Computed values

Formula & Space group & Case & Method & Remark & Work function [eV] & expt. \\
\hline
Al2CoY & - & (001)-oriented slab, about 14 Å thick, with Si for the outermost Al & BEEF-vdW & - & 4.52 & - \\
FeMnBaP2 & No. 119 & (100) surface, 7.6 Å film & HSE06 & doubtful & 3.43 & - \\
Cu2STe & I-42d & (110) surface, 3.9 Å film & BEEF-vdW & - & 5.74 & - \\
WTiN2 & No. 156 & (11-20) surface, 4.6 Å film & r2SCAN+D3(BJ) & - & 3.52 & - \\
Ir4Fe3Cr & No. 139 & (100) surface, 7.5 Å film & r²SCAN & doubtful & 5.03 & - \\
Ni2Rh7 & No. 162 & (10-10) surface, 7.9 Å film & r2SCAN+rVV10 & - & 4.46 & - \\
ZnLi2Si & No. 216 & (110) surface, 6.3 Å film & LDA & - & 3.21 & - \\
Ir2SrSi2 & No. 139 & (100) surface, 16.4 Å film & r²SCAN & - & 4.11 & - \\
PdMgSrSi2 & No. 119 & (100) surface, 6.3 Å film & PBEsol & - & 3.71 & - \\
Mo4Zr & No. 87 & (100) surface, 14.3 Å film & SG4 & - & 4.21 & - \\
In2Te & Cmcm & (010) surface, 19.4 Å film & MS0 & - & 4.42 & - \\
La2AgCu & Pmn21 & (100) surface, 9.4 Å film & r2SCAN+SOC & - & 3.12 & - \\
In2Ag3La & No. 194 & (10-10) surface, 12.4 Å film & vdW-DF3-opt1 & - & 4.40 & - \\
AgPt & No. 166 & (10-11) surface, 7.2 Å film & MS-PBEl & - & 4.79 & - \\
AlRh2Ti & No. 139 & (100) surface, 8.2 Å film & PBEsol & - & 4.48 & - \\
hcp Au & No. 194 & (11-20) surface, 8.6 Å film & PBEsol+D3(BJ) & doubtful: the k-mesh, or the interpolation on it, may be too coarse & 5.10 & Au (Fm-3m): work function = 5.1 eV (approximate) \\
W2RuNi & - & (100) film, about 8 Å thick ({110} on the underlying tetragonal axes), with Co for the outermost Ni & vdW-DF3-opt2 & - & 4.90 & - \\
Al3Ag4 & No. 139 & (001) surface, 13.9 Å film & r²SCAN & - & 4.71 & - \\
Y2ScAu & Imm2 & (010) surface, 10.2 Å film & LDA & - & 3.48 & - \\
Bi3Sb2Te2 & No. 12 & (100) surface, 21.6 Å film & LDA & - & 3.81 & - \\
Ga2Cu2ScCa & No. 164 & (11-20) surface, 8.6 Å film & r²SCAN & - & 4.01 & - \\
Ni3P & - & (001)-oriented slab, about 10 Å thick, with Cu for the outermost Ni & TM & - & 3.84 & - \\
AgZrHf & No. 129 & (100) surface, 6.2 Å film & HSE06 & - & 3.39 & - \\
WRh8 & - & (110) film, about 11 Å thick ({100} on the underlying cubic axes) & HSE06 & - & 4.79 & - \\
CuHfGe2 & No. 129 & (100) surface, 3.8 Å film & r²SCAN & - & 4.50 & - \\
Al2VTi3N2 & No. 156 & (11-20) surface, 5.9 Å film & HSE06 & - & 3.35 & - \\
Ca3PdNi & P21/m & (010) surface, 4.2 Å film & r²SCAN & - & 2.72 & - \\
Sc6Sn2O & - & (0001) film, about 10 Å thick (on the ordered crystal's own axes), with Y for the outermost Sc & HSE06 & - & 3.38 & - \\
Ni2RhTe6 & No. 162 & (10-10) surface, 17.5 Å film & LDA & - & 5.15 & - \\
RbCsO2Cl & No. 8 & (010) surface, 4.9 Å film & LDA & - & 3.96 & - \\
Sc6RuP2 & P-62m & (10-10) surface, 6.2 Å film & r²SCAN & - & 3.00 & - \\
CoNbP & No. 189 & (10-10) surface, 15.6 Å film & r²SCAN & - & 3.79 & - \\